- ThIrIn [#189]: r²SCAN theoretical band gap 0.00 eV